layered hexagonal (held flat) AlN with Ca on 8.33% of the cation sites and Zr on 8.33% of the cation sites, clamped to the wurtzite phase's (0001) plane at -3% biaxial strain, one quasi-random Al40Ca4Zr4N48 cell; DFT (r2SCAN) (remark: the same calculation in HSE06 missed its lab check); theoretical electronic band gap (counting any defect levels): 2.73 eV
pristine Mo(110), surface Mo atom (bonded to 10 Mo, and to B of the adsorbate; level with the adsorbate-free surface's top heavy atom) beside the adsorbed product of the step B2H6 → H* + B2H5* (B2H6 dissociates at its B-H bond), coverage 0.89 per nm²; r²SCAN ΔSCF on r²SCAN+rVV10 geometries (remark: its lab check passed, but had no case like this; the product may have lower forms); Mo 3d5/2 core-level binding energy (CLBE, Fermi-level reference, aligned to one measured peak): 227.67 eV; EB(Mo 3d5/2) − EB(substrate Mo 3d5/2): -0.23 eV; initial-state term of ΔEB(Mo 3d5/2) relative to the substrate line: -0.16 eV; final-state contribution to the Mo 3d5/2 core-level shift relative to the substrate peak: -0.07 eV
gaseous ICl2, name: iodine dichloride; binary-encounter-Bethe (BEB) theory on G0W0 levels//ωB97X-D3(BJ) (remark: not checked against measurements); total ionisation cross section σ_ion for 100 eV electrons: 11.5 Å²; total ionisation cross section σ_ion for 200 eV electrons: 8.62 Å²; total ionisation cross section σ_ion for 500 eV electrons: 4.82 Å²; total ionisation cross section σ_ion for 1000 eV electrons: 2.86 Å²
hexagonal tantalum(III) nitride [P-62m], diffusion of interstitial P, at rest P takes a site of N and pushes that atom out, in the fastest direction, along [001]; r²SCAN+rVV10 + harmonic transition-state theory on rescaled r²SCAN geometries and vibrations (remark: not checked against measurements; the small cell strains the interstitial, raising its energy; the small cell strains the saddle, raising its energy; one saddle of the network is mostly a move of host atoms, with an assumed prefactor; a lower path may have been missed; most of the impurity would be trapped at vacancies, so a measured diffusivity would be lower); log10 of the diffusion coefficient in m²/s at 100 °C: -72.3; log10 of the diffusion coefficient in m²/s at 400 °C: -43.4; log10 of the diffusion coefficient in m²/s at 800 °C: -30.0; Arrhenius activation energy Ea of diffusion at 400 °C: 4.80 eV; log₁₀ of the diffusivity prefactor in m²/s at 400 °C: -7.4
gas-phase formation of PtH(CH2CHCH2) and CH2CHCH2SiH2SiH3 from Pt(CH2CHCH2)2 and Si2H6 via ligand exchange; ωB97X-D3(BJ); r(Pt–H) for the bond formed in the first product: 1.61 angstrom; Mayer bond order of the new Pt-H bond in the first product: 0.93; Hirshfeld charge q(Pt) in the first product: 0.15 e; length of the new silicon–carbon bond in the second reaction product: 1.89 angstrom; Mayer bond order between the newly bonded Si and C atoms in the second product: 1.04; Hirshfeld partial charge on Si at the reaction center of the second product: 0.23 e
the reaction Ir(cod)* → Ir* + cod* on Ir(100), cod: 1,5-cyclooctadiene; harmonic transition-state theory on RPBE//rev-vdW-DF2 (remark: a much lower path may exist; no saddle was found on the path); lg(k_fwd/s⁻¹) at 200 °C: -4.4; lg(k_fwd/s⁻¹) at 300 °C: -1.3; lg(k_fwd/s⁻¹) at 400 °C: 0.9; log10(k_rev/s⁻¹) at 300 °C, per site at unit coverages: 8.9
amorphous In2O3, O atom (bonded to 4 In; to 3 In without the defect; 3.74 Å from the defect) at interstitial H (charge +1; as a hydroxyl; nearest metals In at 2.4 Å, In at 2.6 Å, In at 2.7 Å, In at 2.9 Å and In at 3.0 Å); DFT (r2SCAN) (remark: not checked against measurements; a learned potential made the glass; without the cell's charged background, about 0.2 eV higher per unit of positive charge; with the core hole its sign may differ); O 1s BE shift (initial state only) vs. mean O BE of the defect-free film: 0.20 eV; ΔEB(O 1s, initial state) with respect to the same site in the defect-free cell: 0.09 eV
fluorinated m-HfO2(-111), F areal density 18.3 × 10¹⁴ cm⁻², reaction Hf* + 4 F* + 3 NH3(g) → Hf vacancy + HfF(NH2)3(g) + 3 HF(g) at a top Hf atom (originally bonded to 6 F; already out on the surface, 6.3 Å from its lattice site), in a rebuilt form of the surface, 1.31 nm² cell; r²SCAN+rVV10 (remark: this method missed its lab check on which materials etch; the surface has many rebuilt forms, and lower ones may exist; the surface is metastable, as it has a lower form); total reaction energy per atom removed: 6.27 eV
hexagonal osmium [P63/mmc], Zn diffusing by the vacancy mechanism, on Os's site, paired with a vacancy of Os; RPBE on r²SCAN geometries (remark: not checked against measurements); Em in the (001) plane: 2.86 eV; upper bound on the 3D migration barrier: 2.93 eV; highest saddle-point energy for solute jumps, relative to the most stable solute–vacancy pair: 0.89 eV; solute–vacancy binding enthalpy at 0 K (positive when the pair is bound): 0.41 eV
one additional Ag atom in an sp²-bonded amorphous BN network, charge +1, mean over cells; r²SCAN+rVV10 on r²SCAN geometries (remark: not checked against measurements; the glass is a bond-switching model); Em (10 Å, from lowest-energy site): 1.58 eV
Cu(111)-mediated cleavage SiH3N(C(CH3)(NCH(CH3)2))(CH(CH3)2)_ads → iPr-amd_ads + SiH3_ads, iPr-amd: N,N'-diisopropylacetamidinate; optB88-vdW//rev-vdW-DF2 (remark: the same calculation in rev-vdW-DF2 missed its lab check); transition-state energy referenced to the vapour-phase reactant: -0.39 eV
Q³ α-cristobalite SiO2(101) surface (4.9 SiOH nm⁻²), band of the Si-O stretch of OH bonded to Si (mixed with the motion of the slab's own bonds; the lower in wavenumber of 2 such; one mode per cell) at the reacting site before the step O-HfCl3* + MeNH2 → O-HfCl2(NHMe)* + HCl (earlier: HfCl4 binds at O-H and loses Cl as HCl), 1.6 nm² cell; rev-vdW-DF2 (remark: such values missed their lab check in r2SCAN+rVV10); wave number (harmonic): 903 cm^-1